Calculations on K<sub>2</sub>GeCl<sub>4</sub>F<sub>2</sub> (C2/m) with r²SCAN shifted to the HSE06 gap yield a refractive index at 589 nm (nearly perpendicular to the bc plane) of 1.58, a refractive index at 589 nm (at 8° from c) of 1.67 and a refractive index at 589 nm (along b) of 1.67.